Compound, Space group, System, Method, Result
monoclinic Ag2CdSnSeSTe2, Cm, -, PET-MAD-S 1.6 (machine-learned potential), lowest zone-center optical phonon frequency (negative if imaginary) 30.13 cm-1
trigonal LaZrCo2Ga2, P-3m1, -, PBEsol, lowest zone-center optical phonon frequency (negative if imaginary) 94.86 cm-1
tetragonal BeMgSe2, P-4m2, -, LDA, "lowest zone-center optical phonon frequency (negative if imaginary) 98.76 cm-1; relative permittivity ε_r (electronic contribution, averaged over directions) 5.516; static refractive index n(0) averaged over directions 2.349; birefringence Δn (n_e − n_o) -0.012"
trigonal SrAg2Te2, P-3m1, -, HSE06, lowest zone-center optical phonon frequency (negative if imaginary) 36.98 cm-1
orthorhombic In4GaAs5, Imm2, -, r2SCAN, lowest zone-center optical phonon frequency (negative if imaginary) 47.63 cm-1; average lattice thermal conductivity at room temperature 15.31 W/m-K; average lattice thermal conductivity of the isotopically pure crystal at room temperature 15.34 W/m-K
orthorhombic Cd3ZnTe3S, Pmm2, under uniaxial strain of +1% in the [001] direction, Stillinger-Weber (force field), lowest zone-center optical phonon frequency (negative if imaginary) 56.79 cm-1
3R-MoS2, R3m, +1.2% shear strain between [1-100] and [0001], PET-OMat-S+D3(BJ) (machine-learned potential), lowest zone-center optical phonon frequency (negative if imaginary) 283.4 cm-1
ScTe, P63/mmc, at 3 GPa, HSE06, lowest zone-center optical phonon frequency (negative if imaginary) 81.22 cm-1